DFT results

With HISS, we obtain for a Ge dangling bond back-bonded to three Ge atoms near the GeO2/Ge(001) interface (1.5 Å into the Ge from interface 2) (remark: one site in one model; shallow levels aren't counted) a thermodynamically stable charge state with the Fermi level at the Ge valence band maximum of 0.00 e and a q(EF = EC), Ge of -1 e.

Calculations on oxygen vacancy near the Al2O3/Ge(001) interface (1.4 Å into the amorphous Al2O3 from interface 1, the upper (001) face of Ge against Al2O3, at a site bonded to 1 Al + 1 Ge) with HSE06 (remark: one site in one model; shallow levels aren't counted; includes a wider rearrangement of the stack; a lower structure may be missing) yield a thermodynamically stable charge state with the Fermi level at the Ge valence band maximum of 2 e and a q(EF = EC), Ge of 0.00 e.